DFT results

When Au on Si's site next to Te on Si's site in diamond cubic Si (space group Fd-3m) (charge +1, spin 1, about C3v symmetry, nucleus: Si with 4 Si at 2.32 to 2.36 Å, 3.69 Å from the atom with the most spin, mean of 3 alike) is calculated with HSE06 hybrid DFT (remark: the ground state is unsure; the isotropic part lacks core polarization), the weakest principal silicon-29 hyperfine coupling is 2.20 MHz, the ²⁹Si A-tensor principal component of second-largest magnitude is 3.33 MHz and the largest-magnitude principal value of the ²⁹Si hyperfine tensor is 4.00 MHz.
We ran DD-PBE0 on HSE06 geometries on the Sr-C pair (Sr_Hf–C_O) in hafnium zirconate (HfZrO4) (space group Pc) (polar orthorhombic phase, Hf and Zr in alternate (001) planes, charge +1, spin 1/2, on the O site with 2 Hf and 2 Zr at a mean 2.19 Å, about C1 symmetry, nucleus: C with 2 O at 1.38 to 1.39 Å, 1 Zr at 2.28 Å and 2 Hf at 2.36 to 2.75 Å, part of the defect and with the most spin) (remark: this charge is never the stable one) and found that its A_iso(¹³C) is 69.8 MHz, its anisotropic ¹³C HFC A_aniso (A∥ = A_iso + 2A_aniso) is 61.9 MHz and its site spin magnetisation (Voronoi-cell integration) is 0.557 electrons.
We ran PBEsol on HSE06 geometries on a native Si interstitial (Si_i) in 4H-carborundum (space group P63mc) (4H polytype, charge +1, spin 1/2, about C1 symmetry, nucleus: Si with 4 C at 1.82 to 2.03 Å and 1 Si at 2.35 Å, 3.43 Å from the atom with the most spin) (remark: this charge is never the stable one; probably depends on the cell's size; sensitive to the k-mesh) and found that its site spin magnetisation (Voronoi-cell integration) is 0.059 electrons.
We ran rev-vdW-DF2 on the band of the O-H stretch of OH bonded to Hf (the 2nd highest in wavenumber of 3 such; one mode per cell) at the reacting site after the step O-Hf(NEtMe)(OH)2* + H2O → O-Hf(OH)3* + HNEtMe (earlier: Hf(NEtMe)4 binds at O-H and loses NEtMe as HNEtMe, then H2O replaces the grafted group's NEtMe with OH, releasing HNEtMe (twice)) on OH-terminated α-cristobalite SiO2(101) with 4.9 single Si-OH groups per nm² (1.6 nm² surface cell) (remark: such values missed their lab check in r2SCAN+rVV10; the product may have lower forms) and found that its harmonic frequency is 3727 cm-1.